Simulation summary

orthorhombic La₂WO₆ (space group Pmn2₁) ((001) plane strained biaxially by -1.5%) was studied in HSE, where its theoretical minimum direct band gap equals 4.373 eV and its mh* (harmonic average over directions) equals 2.364 m0.
Within HSE, cubic Cs₂LiNF₆ (space group Fm3̄m) is found to have a theoretical minimum direct band gap of 4.294 eV.
Within HSE, Cd3ZnS3Te (space group P3m1) (+1% uniaxial strain along [11-20]) is found to have a theoretical minimum direct band gap of 0.623 eV.
Within PBEsol+D3(BJ), tetragonal BaCdAsF (space group P4/nmm) is found to have a theoretical minimum direct band gap of 0.865 eV.
cubic ordered GaAs₀.₇₅Sb₀.₂₅ (space group P4̄3m) was studied in SCAN0 (remark: doubtful: the cell isn't fully relaxed), where its theoretical minimum direct band gap equals 1.514 eV. Measurements on GaAs0.75Sb0.25 (alloy, F-43m) find a band gap of 1.08 eV (film, 300 K, photoemission).
Within GGA-PBEsol, Lu2O3 (space group Cmcm) (-3% biaxial strain in the (010) plane) is found to have a theoretical minimum direct band gap of 2.184 eV. When unstrained Lu2O3 (cubic, Ia-3) is measured, the band gap is 5.8 eV.
Within HSE, Cd2Hg4S3Se3 (space group Cm) (-0.8% biaxial strain in the (100) plane) is found to have a theoretical minimum direct band gap of 0.562 eV.
Within DD-r2SCANH, trigonal In₃AlP₃As (space group P3m1) ((0001) plane strained biaxially by -2.25%) is found to have a theoretical minimum direct band gap of 1.444 eV.